Relaxed structures from a DFT study of these cases:
- a Ga vacancy with added 3 H near the interface of amorphous Al2O3 on β-Ga2O3(-201)
- a Ga vacancy near the interface of amorphous Al2O3 on β-Ga2O3(-201)

They can include metastable forms and reference structures, such as a clean host or a free molecule. Learned potentials proposed many of the starting structures, and made any amorphous part.

A periodic cell (Al48Ga59H3O162, charge +2, net moment 2 μB), relaxed in r2SCAN:
272
Lattice="10.5862 0 0 0.3246 10.5813 0 0 0 25.3893" pbc="T T T"
Al 0.443 9.927 0.029
Ga 5.949 8.671 0.137
Ga 3.66 6.65 0.224
Ga 9.86 2.245 0.346
Ga 7.803 0.136 0.422
Ga 1.678 4.216 0.468
O 3.365 4.848 0.817
O 5.427 6.934 0.786
O 7.596 9.06 1.027
O 0.968 2.647 1.081
O 0.387 5.498 1.074
O 4.751 9.946 1.103
O 9.573 0.458 1.165
O 3.868 1.902 1.243
O 6.184 4.01 1.168
O 8.375 6.122 1.157
O 6.638 1.429 1.26
O 2.591 7.689 1.278
O 10.474 8.484 1.3
O 1.833 10.422 1.308
O 8.784 3.378 1.387
Ga 6.441 5.872 2.019
Ga 4.328 3.751 2.086
Ga 2.065 1.587 2.233
Ga 1.025 7.175 2.24
Ga 8.679 8.012 2.186
Ga 3.198 9.265 2.163
Ga 5.054 0.782 2.423
Ga 7.254 2.887 2.486
Ga 9.366 4.936 2.476
Ga 10.83 10.102 2.624
O 4.929 5.294 3.128
O 2.748 3.201 3.155
O 7.107 7.349 3.153
O 3.305 0.371 3.299
O 5.493 2.503 3.345
O 9.884 6.707 3.253
O 7.656 4.622 3.354
O 2.06 6.022 3.423
O 4.273 8.18 3.42
O 1.482 8.823 3.399
O 0.618 1.061 3.49
O 9.25 9.436 3.452
O 6.443 10.245 3.513
O 8.317 1.754 3.592
O 10.51 3.917 3.559
Ga 3.775 6.482 3.944
Ga 5.975 8.524 4.011
Ga 7.785 0.091 4.148
Ga 10 2.254 4.141
Ga 1.647 4.348 4.063
Ga 9.751 6.868 5.125
Ga 3.184 0.508 5.151
Ga 5.375 2.616 5.203
Ga 7.555 4.748 5.2
Ga 1.382 8.937 5.234
O 9.258 5.194 5.721
O 0.845 7.267 5.74
O 4.88 0.93 5.75
O 7.069 3.064 5.754
O 3.06 9.425 5.769
O 1.492 4.472 5.93
O 6.407 5.941 5.937
O 3.67 6.584 5.854
O 8.597 8.043 5.933
O 5.851 8.704 5.906
O 7.683 0.247 5.994
O 2.063 1.703 5.968
O 9.868 2.38 5.99
O 4.224 3.811 5.954
O 10.8 10.146 5.989
Ga 4.853 5.353 6.935
Ga 1.899 6.201 6.938
Ga 7.061 7.461 6.939
Ga 4.102 8.309 6.909
Ga 0.497 1.132 6.964
Ga 8.101 2.016 7.009
Ga 2.679 3.24 6.979
Ga 10.282 4.131 6.974
Ga 9.223 9.576 6.962
Ga 6.261 10.462 6.981
O 5.3 7.101 7.947
O 2.538 7.751 7.934
O 9.319 0.771 7.998
O 6.54 1.431 8.012
O 0.924 2.887 7.985
O 8.732 3.554 8.011
O 3.111 5.016 7.989
O 0.339 5.643 7.988
O 7.456 9.219 7.988
O 4.704 9.84 8.046
O 1.527 0.065 8.227
O 3.714 2.173 8.234
O 5.888 4.317 8.232
O 8.081 6.414 8.229
O 10.239 8.508 8.205
Ga 1.366 8.943 8.655
Ga 3.22 0.497 8.77
Ga 5.401 2.638 8.795
Ga 7.585 4.741 8.803
Ga 9.783 6.827 8.793
Ga 9.225 0.928 9.843
Ga 0.83 3.03 9.832
Ga 5.277 7.22 9.789
Ga 7.389 9.378 9.841
Ga 2.942 5.238 9.859
O 0.354 1.332 10.396
O 2.506 3.509 10.415
O 6.917 7.704 10.442
O 4.183 8.626 10.384
O 9.079 9.821 10.409
O 4.652 5.649 10.457
O 5.942 0.053 10.592
O 8.08 2.128 10.631
O 10.206 4.189 10.59
O 1.721 6.372 10.575
O 1.273 8.912 10.565
O 3.121 0.616 10.65
O 5.307 2.794 10.667
O 7.474 4.9 10.677
O 9.673 6.991 10.68
H 1.672 7.972 10.68
Ga 1.403 0.322 11.633
Ga 0.285 5.685 11.569
Ga 10.088 8.737 11.634
Ga 4.764 10.086 11.613
Ga 6.543 1.575 11.651
Ga 3.557 2.486 11.67
Ga 8.685 3.66 11.67
Ga 5.715 4.567 11.699
Ga 7.921 6.633 11.726
H 2.975 8.647 12.557
O 10.779 10.271 12.582
O 4.761 1.194 12.708
O 2.033 1.821 12.662
O 6.955 3.304 12.737
O 4.149 4.018 12.676
O 6.34 6.094 12.716
H 1.609 7.454 12.733
O 8.579 8.183 12.689
O 2.964 9.621 12.747
O 7.571 0.454 12.838
O 9.767 2.578 12.834
O 1.32 4.721 12.841
O 9.145 5.402 12.76
O 5.702 8.939 12.812
O 3.431 6.984 12.943
O 0.657 7.548 12.95
Ga 9.282 0.893 13.338
Ga 0.866 3.042 13.401
Ga 2.991 5.264 13.424
Ga 7.397 9.36 13.416
Ga 5.146 7.292 13.457
Al 4.699 1.246 14.509
Al 6.912 3.394 14.534
Al 9.157 5.498 14.583
Al 2.843 9.761 14.564
Al 0.576 7.639 14.788
O 6.324 1.77 14.992
O 4.509 10.193 14.985
O 8.568 3.882 15.077
O 1.328 0.295 15.161
O 9.119 0.98 15.181
O 0.771 2.97 15.235
O 5.689 4.541 15.205
O 2.896 5.083 15.245
O 0.192 5.957 15.161
O 2.196 8.262 15.235
O 3.556 2.337 15.343
O 8.041 6.692 15.312
O 5.37 7.405 15.309
O 7.293 9.512 15.263
O 9.999 8.779 15.461
Al 6.454 6.082 15.902
Al 1.896 1.775 16.013
Al 7.357 0.697 16.081
Al 4.085 3.932 16.072
Al 9.662 2.766 16.228
Al 5.609 9.067 16.183
Al 10.517 10.386 16.209
Al 1.373 5.139 16.443
Al 8.467 8.293 16.44
O 5.73 0.146 17.131
O 0.124 1.409 17.137
O 7.979 2.264 17.064
Al 2.376 8.32 17.057
O 10.49 4.181 17.215
O 1.496 6.793 17.348
O 3.986 9.086 17.275
O 8.752 10.22 17.251
O 2.67 4.164 17.403
O 6.936 5.263 17.386
O 6.769 8.096 17.353
O 1.077 9.5 17.473
O 2.65 1.078 17.551
O 5.114 3.506 17.676
O 9.311 7.197 17.717
Al 4.138 0.174 17.923
Al 6.984 3.417 18.087
Al 1.127 0.479 18.271
Al 8.205 5.947 18.371
Al 7.688 0.486 18.746
Al 3.815 4.11 18.717
Al 0.311 7.415 18.697
Al 10.21 4.116 18.941
O 8.456 4.257 18.993
Al 6.609 8.254 19.128
O 6.647 1.909 19.204
O 10.688 5.765 19.578
O 2.08 7.936 19.602
O 4.367 0.452 19.677
O 4.144 5.565 19.655
O 7.476 6.803 19.734
O 4.906 8.339 19.715
O 7.545 9.619 19.72
O 1.056 0.209 19.945
O 9.11 0.764 19.862
O 0.458 2.894 19.893
O 10.256 8.626 19.916
O 3.473 2.942 20.002
Al 3.582 7.179 20.119
Al 5.202 2.079 20.303
Al 1.942 3.1 20.844
Al 4.407 9.714 20.802
Al 1.197 9.102 20.876
Al 8.994 9.533 20.946
Al 10.561 1.322 20.976
O 5.799 3.722 20.971
Al 4.998 5.296 21.342
Al 0.304 5.822 21.329
Al 7.955 6.471 21.413
O 1.65 4.676 21.693
O 9.22 5.23 21.845
O 4.054 6.865 21.8
O 2.884 9.452 21.751
O 10.555 10.251 21.904
O 5.375 1.478 21.988
O 1.556 1.834 21.968
O 0.872 7.356 21.988
O 8.617 8.008 21.961
O 6.372 6.234 22.079
O 5.53 9.312 22.089
O 9.454 2.202 22.21
O 8.115 10.569 22.28
Al 6.134 0.071 22.759
Al 5.588 3.137 22.783
O 4.266 4.401 22.764
Al 5.455 7.637 22.84
Al 8.864 3.735 22.906
Al 9.221 0.638 23.235
Al 2.635 4.76 23.199
O 7.175 3.704 23.501
Al 3.086 9.412 23.559
Al 1.728 1.717 23.705
Al 0.964 7.373 23.737
Al 8.601 8.241 23.729
O 6.888 7.941 24.004
O 3.045 0.529 24.102
O 2.046 3.403 24.164
O 2.179 6.145 24.211
O 9.857 7.009 24.242
O 4.244 8.16 24.186
O 1.502 8.96 24.245
O 0.211 1.021 24.342
O 5.259 2.412 24.419
O 9.749 4.12 24.402
O 9.385 9.708 24.386
O 6.194 10.489 24.508
O 8.24 1.651 24.658
Al 4.48 0.963 25.157
Al 6.807 2.874 25.164
Al 9.574 5.625 25.304

A periodic cell (Al48Ga59H3O162, charge +1, net moment 1 μB), relaxed in r2SCAN:
272
Lattice="10.5862 0 0 0.3246 10.5813 0 0 0 25.3893" pbc="T T T"
Al 0.422 9.953 0.024
Ga 5.928 8.697 0.13
Ga 3.639 6.678 0.222
Ga 9.839 2.271 0.338
Ga 7.784 0.162 0.415
Ga 1.656 4.246 0.458
O 3.345 4.874 0.808
O 5.408 6.959 0.779
O 7.576 9.085 1.017
O 0.948 2.674 1.067
O 0.363 5.524 1.067
O 4.731 9.975 1.095
O 9.552 0.484 1.157
O 3.849 1.931 1.236
O 6.164 4.038 1.162
O 8.351 6.145 1.154
O 6.62 1.455 1.253
O 2.568 7.719 1.272
O 10.451 8.511 1.293
O 1.812 10.449 1.3
O 8.761 3.404 1.378
Ga 6.419 5.9 2.019
Ga 4.308 3.78 2.083
Ga 2.043 1.618 2.226
Ga 1.002 7.21 2.243
Ga 8.655 8.041 2.185
Ga 3.175 9.296 2.164
Ga 5.034 0.81 2.422
Ga 7.235 2.912 2.485
Ga 9.342 4.965 2.476
Ga 10.806 10.133 2.621
O 2.722 3.234 3.142
O 4.902 5.328 3.119
O 7.083 7.379 3.146
O 3.283 0.404 3.291
O 5.474 2.534 3.336
O 9.858 6.735 3.251
O 7.635 4.647 3.353
O 2.04 6.05 3.409
O 4.257 8.207 3.405
O 1.454 8.854 3.395
O 9.224 9.467 3.441
O 0.595 1.095 3.476
O 10.489 3.94 3.548
O 6.427 10.271 3.504
O 8.298 1.777 3.59
Ga 3.749 6.516 3.943
Ga 5.954 8.553 4.016
Ga 9.979 2.28 4.147
Ga 1.623 4.38 4.058
Ga 7.764 0.116 4.162
Ga 3.161 0.545 5.148
Ga 9.72 6.902 5.13
Ga 5.357 2.651 5.199
Ga 7.54 4.775 5.205
Ga 1.34 8.983 5.239
O 4.861 0.966 5.73
O 9.244 5.22 5.715
O 0.822 7.3 5.719
O 3.032 9.455 5.731
O 7.052 3.091 5.755
O 3.64 6.633 5.849
O 2.033 1.748 5.945
O 4.202 3.867 5.905
O 1.467 4.516 5.92
O 6.387 5.983 5.911
O 8.566 8.081 5.928
O 5.82 8.735 5.903
O 7.652 0.273 6.001
O 9.843 2.413 5.992
O 10.748 10.196 5.958
Ga 2.65 3.292 6.94
Ga 4.84 5.396 6.905
Ga 7.032 7.5 6.945
Ga 4.055 8.358 6.904
Ga 0.463 1.166 6.966
Ga 8.081 2.036 7.025
Ga 10.267 4.163 6.988
Ga 1.863 6.27 6.952
Ga 9.2 9.607 6.984
Ga 6.225 10.491 6.991
O 5.272 7.127 7.943
O 2.491 7.818 7.945
O 9.293 0.789 8.005
O 6.514 1.457 8.006
O 0.903 2.929 7.995
O 8.715 3.58 8.012
O 3.101 5.056 7.953
O 0.322 5.682 7.984
O 7.416 9.241 8.006
O 4.638 9.918 7.999
O 1.503 0.103 8.172
O 3.712 2.262 8.176
O 5.875 4.354 8.209
O 8.064 6.428 8.197
O 10.233 8.528 8.185
Ga 3.165 0.615 8.72
Ga 5.397 2.674 8.789
Ga 7.572 4.767 8.805
Ga 9.755 6.86 8.796
Ga 1.33 9.011 8.769
H 4.363 9.119 9.459
Ga 3.025 5.126 9.807
Ga 5.313 7.153 9.803
Ga 9.228 0.9 9.876
Ga 0.781 3.05 9.869
Ga 7.378 9.373 9.887
O 4.252 8.603 10.295
O 0.331 1.359 10.428
O 2.496 3.486 10.399
O 6.941 7.662 10.425
O 9.061 9.811 10.445
O 4.67 5.596 10.461
O 1.769 6.275 10.546
O 5.889 0.001 10.637
O 3.145 0.665 10.582
O 8.059 2.117 10.63
H 2.001 7.217 10.647
O 1.221 9.114 10.588
O 5.3 2.789 10.65
O 10.23 4.256 10.659
O 7.468 4.89 10.672
O 9.671 6.973 10.656
Ga 1.406 0.167 11.604
Ga 6.507 1.533 11.637
Ga 3.528 2.409 11.652
Ga 8.685 3.653 11.654
Ga 5.724 4.512 11.715
Ga 7.93 6.634 11.731
Ga 10.191 8.704 11.666
Ga 4.634 10.02 11.665
Ga 0.242 5.803 11.757
O 2 1.797 12.623
O 4.763 1.204 12.709
O 6.939 3.299 12.743
O 4.139 3.966 12.666
O 6.328 6.064 12.706
O 8.547 8.183 12.661
O 3.005 9.694 12.669
O 10.764 10.252 12.68
O 1.306 4.667 12.847
O 9.095 5.387 12.798
O 0.577 7.435 12.826
H 2.848 7.525 12.806
O 5.702 8.909 12.812
O 7.536 0.469 12.861
O 9.71 2.58 12.856
O 3.516 6.818 12.888
Ga 9.257 0.879 13.329
Ga 0.834 2.974 13.37
Ga 7.394 9.361 13.388
Ga 2.958 5.115 13.456
Ga 5.217 7.287 13.473
Al 2.828 9.769 14.403
Al 4.691 1.232 14.5
Al 6.901 3.385 14.534
Al 9.151 5.482 14.616
Al 0.551 7.63 14.583
O 6.312 1.768 15.017
O 4.492 10.181 14.977
O 8.549 3.864 15.118
O 2.186 8.244 15.103
O 1.327 0.248 15.17
O 9.105 0.978 15.185
O 0.757 2.92 15.216
O 5.681 4.534 15.223
O 0.197 5.96 15.151
O 7.275 9.499 15.246
O 3.55 2.327 15.35
O 2.906 5.077 15.264
O 8.025 6.677 15.326
O 5.34 7.38 15.313
O 10.008 8.753 15.41
Al 6.444 6.079 15.933
Al 1.891 1.736 15.995
Al 7.36 0.666 16.058
Al 4.084 3.91 16.096
Al 9.667 2.725 16.219
Al 5.59 9.065 16.159
Al 10.539 10.352 16.15
Al 1.37 5.162 16.441
Al 8.481 8.29 16.417
Al 2.37 8.312 16.905
O 5.724 0.122 17.142
O 0.118 1.369 17.13
O 7.98 2.207 17.115
O 10.5 4.167 17.199
O 3.97 9.059 17.25
O 8.745 10.176 17.225
O 1.542 6.795 17.344
O 6.754 8.069 17.332
O 2.669 4.172 17.416
O 6.931 5.251 17.407
O 2.637 1.051 17.545
O 1.07 9.444 17.457
O 5.11 3.498 17.694
O 9.322 7.2 17.706
Al 4.121 0.146 17.912
Al 6.988 3.412 18.1
Al 1.117 0.43 18.252
Al 8.213 5.958 18.368
Al 7.681 0.507 18.697
Al 3.81 4.119 18.725
Al 0.344 7.456 18.666
Al 10.218 4.13 18.923
O 8.465 4.263 18.992
Al 6.597 8.266 19.102
O 6.636 1.915 19.221
O 10.69 5.783 19.557
O 4.348 0.457 19.669
O 4.14 5.577 19.658
O 7.47 6.819 19.723
O 2.044 7.926 19.656
O 4.891 8.35 19.706
O 7.524 9.637 19.693
O 9.09 0.753 19.85
O 1.047 0.21 19.934
O 0.444 2.906 19.891
O 10.237 8.648 19.905
O 3.462 2.953 20.011
Al 3.566 7.189 20.109
Al 5.183 2.085 20.297
Al 1.926 3.113 20.84
Al 4.389 9.723 20.795
Al 1.179 9.113 20.881
Al 8.969 9.568 20.918
Al 10.545 1.332 20.953
O 5.785 3.736 20.973
Al 4.99 5.315 21.339
Al 0.295 5.846 21.308
Al 7.945 6.498 21.401
O 1.638 4.697 21.684
O 9.21 5.256 21.834
O 4.044 6.883 21.796
O 2.87 9.473 21.756
O 8.597 8.04 21.948
O 10.538 10.273 21.898
O 5.348 1.494 21.988
O 1.541 1.847 21.963
O 0.837 7.375 21.995
O 6.364 6.256 22.072
O 5.516 9.329 22.081
O 9.439 2.223 22.199
O 7.77 0.013 22.271
Al 6.115 0.09 22.75
Al 5.572 3.156 22.777
O 4.253 4.426 22.764
Al 5.439 7.656 22.832
Al 8.85 3.757 22.892
Al 9.205 0.661 23.22
Al 2.62 4.785 23.19
O 7.16 3.726 23.494
Al 3.066 9.435 23.559
Al 1.71 1.74 23.699
Al 0.937 7.392 23.739
Al 8.582 8.269 23.715
O 6.87 7.964 23.997
O 3.026 0.552 24.103
O 2.028 3.427 24.155
O 2.157 6.166 24.207
O 9.829 7.034 24.242
O 4.226 8.182 24.181
O 1.481 8.98 24.244
O 0.193 1.044 24.335
O 5.244 2.435 24.415
O 9.728 4.144 24.393
O 9.366 9.734 24.377
O 6.175 10.512 24.501
O 8.221 1.675 24.651
Al 4.463 0.987 25.154
Al 6.791 2.9 25.16
Al 9.548 5.647 25.301

A periodic cell (Al48Ga59H3O162, charge +1, net moment 1 μB), relaxed in r2SCAN:
272
Lattice="10.5862 0 0 0.3246 10.5813 0 0 0 25.3893" pbc="T T T"
Al 0.433 9.952 0.021
Ga 5.944 8.697 0.129
Ga 3.655 6.679 0.214
Ga 9.855 2.272 0.335
Ga 7.799 0.16 0.415
Ga 1.673 4.246 0.452
O 3.362 4.875 0.805
O 5.425 6.96 0.78
O 7.59 9.085 1.022
O 0.966 2.676 1.07
O 0.377 5.523 1.067
O 4.745 9.974 1.097
O 9.568 0.484 1.159
O 3.865 1.93 1.236
O 6.188 4.035 1.155
O 8.368 6.144 1.157
O 6.636 1.453 1.254
O 2.587 7.716 1.274
O 10.466 8.509 1.295
O 1.827 10.449 1.301
O 8.79 3.404 1.389
Ga 6.445 5.9 2.009
Ga 4.329 3.778 2.074
Ga 2.062 1.618 2.226
Ga 1.02 7.207 2.238
Ga 8.676 8.042 2.184
Ga 3.194 9.296 2.161
Ga 5.054 0.811 2.421
Ga 7.258 2.913 2.481
Ga 9.368 4.964 2.476
Ga 10.824 10.135 2.617
O 2.747 3.233 3.143
O 4.93 5.323 3.108
O 7.108 7.376 3.146
O 3.303 0.405 3.293
O 5.496 2.537 3.332
O 9.882 6.735 3.256
O 7.661 4.647 3.355
O 2.061 6.051 3.411
O 4.279 8.21 3.404
O 1.475 8.854 3.389
O 9.246 9.466 3.446
O 0.614 1.093 3.48
O 6.448 10.272 3.502
O 8.318 1.778 3.591
O 10.511 3.942 3.556
Ga 3.778 6.511 3.926
Ga 5.979 8.553 4.006
Ga 9.998 2.282 4.147
Ga 1.648 4.379 4.054
Ga 7.784 0.117 4.161
Ga 9.753 6.907 5.134
Ga 3.188 0.552 5.151
Ga 5.382 2.66 5.193
Ga 7.574 4.781 5.204
Ga 1.369 8.989 5.225
O 4.891 0.973 5.725
O 7.078 3.098 5.749
O 9.277 5.227 5.728
O 0.854 7.309 5.73
O 3.059 9.457 5.732
O 3.685 6.623 5.828
O 2.058 1.757 5.944
O 4.229 3.875 5.903
O 1.491 4.52 5.92
O 6.429 5.99 5.918
O 8.605 8.087 5.941
O 5.862 8.739 5.896
O 7.68 0.278 6.001
O 9.864 2.418 5.993
O 10.783 10.195 5.973
Ga 2.682 3.296 6.945
Ga 4.879 5.397 6.909
Ga 1.908 6.24 6.919
Ga 4.131 8.352 6.859
Ga 0.489 1.18 6.967
Ga 8.104 2.05 7.015
Ga 10.29 4.176 7.006
Ga 7.075 7.5 6.961
Ga 9.229 9.614 6.993
Ga 6.258 10.508 6.994
O 5.315 7.133 7.939
O 2.592 7.765 7.909
O 9.309 0.8 8.01
O 6.546 1.47 8.011
O 0.92 2.931 7.995
O 8.741 3.586 8.024
O 3.124 5.051 7.953
O 0.374 5.693 8.016
O 7.455 9.252 8.013
O 4.668 9.932 7.983
O 1.545 0.1 8.155
O 3.749 2.268 8.164
O 5.914 4.356 8.2
O 8.116 6.435 8.209
O 10.295 8.534 8.193
Ga 1.452 8.954 8.62
Ga 3.199 0.632 8.724
Ga 5.424 2.689 8.8
Ga 7.598 4.781 8.822
Ga 9.796 6.873 8.832
H 4.408 9.156 9.417
Ga 3 5.152 9.814
Ga 5.286 7.176 9.81
Ga 9.164 0.988 9.866
Ga 0.769 3.084 9.871
Ga 7.381 9.387 9.897
O 4.219 8.644 10.245
H 10.815 9.668 10.172
O 0.29 1.393 10.421
O 2.487 3.497 10.376
O 4.668 5.598 10.431
O 6.926 7.676 10.414
O 9.09 9.841 10.442
O 1.085 9.274 10.454
O 5.879 0.01 10.631
O 3.123 0.708 10.576
O 8.01 2.165 10.634
O 1.835 6.364 10.629
O 5.286 2.805 10.652
O 10.211 4.292 10.651
O 7.457 4.91 10.68
O 9.662 7.018 10.69
H 2.381 6.874 11.275
Ga 1.382 0.302 11.667
Ga 6.464 1.552 11.654
Ga 3.517 2.446 11.657
Ga 8.662 3.69 11.681
Ga 5.679 4.536 11.747
Ga 7.864 6.619 11.747
Ga 4.583 10.025 11.655
Ga 0.241 5.827 11.764
Ga 10.039 8.67 11.869
O 1.967 1.874 12.623
O 2.934 9.789 12.632
O 4.739 1.204 12.709
O 4.112 3.958 12.677
O 6.298 6.073 12.719
O 8.417 8.185 12.694
O 10.712 10.276 12.651
O 7.506 0.459 12.841
O 9.697 2.588 12.845
O 6.917 3.303 12.751
O 9.068 5.389 12.806
O 5.615 8.898 12.79
O 1.291 4.707 12.861
O 3.43 6.834 12.86
O 0.469 7.447 12.874
Ga 9.21 0.903 13.342
Ga 0.805 3.041 13.396
Ga 5.06 7.26 13.439
Ga 7.266 9.383 13.403
Ga 2.968 5.206 13.456
Al 2.8 9.71 14.371
Al 4.656 1.212 14.503
Al 6.872 3.374 14.543
Al 9.128 5.473 14.628
Al 0.559 7.593 14.628
O 6.285 1.752 15.011
O 4.457 10.153 14.96
O 8.527 3.85 15.121
O 2.171 8.221 15.135
O 1.301 0.209 15.152
O 9.074 0.964 15.187
O 0.725 2.89 15.226
O 5.65 4.516 15.227
O 10.762 5.931 15.172
O 2.862 5.031 15.271
O 8.009 6.667 15.338
O 5.325 7.38 15.298
O 7.24 9.5 15.25
O 3.522 2.3 15.359
O 9.99 8.732 15.413
Al 6.411 6.073 15.91
Al 1.865 1.694 15.979
Al 7.321 0.653 16.069
Al 4.049 3.892 16.094
Al 10.517 10.331 16.146
Al 9.646 2.71 16.23
Al 5.557 9.043 16.155
Al 8.457 8.276 16.415
Al 1.362 5.14 16.453
Al 2.359 8.301 16.923
O 5.693 0.122 17.13
O 0.093 1.34 17.126
O 7.96 2.197 17.119
O 10.485 4.146 17.208
O 8.721 10.165 17.225
O 6.738 8.069 17.335
O 3.955 9.048 17.263
O 2.655 4.164 17.44
O 6.905 5.247 17.396
O 1.525 6.781 17.352
O 2.609 1.029 17.54
O 1.043 9.42 17.47
O 5.097 3.478 17.701
O 9.305 7.194 17.71
Al 4.101 0.14 17.912
Al 6.969 3.409 18.096
Al 1.094 0.411 18.253
Al 8.184 5.956 18.357
Al 7.684 0.504 18.703
Al 3.807 4.115 18.732
Al 0.329 7.451 18.659
Al 10.199 4.128 18.929
O 8.444 4.265 18.988
Al 6.588 8.267 19.101
O 6.631 1.909 19.226
O 10.679 5.78 19.56
O 4.338 0.455 19.669
O 4.142 5.574 19.664
O 7.456 6.816 19.722
O 2.042 7.922 19.66
O 4.886 8.347 19.714
O 7.514 9.636 19.698
O 1.052 0.204 19.938
O 9.087 0.734 19.856
O 0.428 2.903 19.896
O 10.232 8.646 19.908
O 3.458 2.951 20.02
Al 3.562 7.185 20.113
Al 5.175 2.079 20.296
Al 1.917 3.109 20.836
Al 4.385 9.721 20.796
Al 10.541 1.325 20.949
Al 1.182 9.113 20.881
Al 8.963 9.574 20.916
O 5.784 3.731 20.973
Al 4.993 5.312 21.339
Al 0.295 5.844 21.306
Al 7.944 6.495 21.395
O 1.637 4.694 21.683
O 9.209 5.253 21.836
O 4.043 6.878 21.802
O 2.87 9.468 21.76
O 8.599 8.037 21.943
O 10.539 10.268 21.903
O 5.347 1.49 21.988
O 1.539 1.844 21.962
O 0.836 7.374 21.995
O 6.367 6.252 22.076
O 5.51 9.327 22.088
O 9.441 2.218 22.203
O 7.771 0.006 22.281
Al 6.115 0.086 22.75
Al 5.575 3.152 22.773
O 4.259 4.424 22.768
Al 5.443 7.652 22.831
Al 8.854 3.754 22.89
Al 9.211 0.658 23.22
Al 2.624 4.784 23.184
O 7.164 3.719 23.491
Al 3.074 9.43 23.558
Al 1.717 1.736 23.694
Al 0.942 7.39 23.737
Al 8.589 8.27 23.709
O 6.877 7.965 23.996
O 3.032 0.547 24.104
O 2.036 3.424 24.152
O 2.159 6.16 24.208
O 9.835 7.034 24.243
O 4.231 8.174 24.186
O 1.489 8.975 24.247
O 0.202 1.042 24.338
O 5.249 2.431 24.414
O 9.734 4.141 24.394
O 9.374 9.732 24.381
O 6.181 10.509 24.503
O 8.232 1.675 24.655
Al 4.469 0.983 25.152
Al 6.798 2.893 25.152
Al 9.56 5.645 25.299
